First-principles data

Crystal  Symmetry  Case  Method  Work function [eV]
MgHfZrPd  P4mm  (110) surface, 6.9 Å film  DFT-PBEsol  3.86